Al2AsSb [R3m, rhombohedral], Sn_Sb center, 1-in-7 replacement by rSCAN (remark: doubtful: it includes the strain energy of another functional's geometry) => ΔE_sub 1.47 eV
lead tin oxide (PbSnO2) [P2_1/m, monoclinic], nanosheet, 1L by DFT (r2SCAN) => ionisation energy 4.86 eV